compound, space group, theory, V/N [Å³ per atom]
Au₂Co₇, "P3̄1m, trigonal", SevenNet-l3i5 (machine-learned potential), 13.0
Al2TeO6, P-31m, DFT-PBEsol, 9.3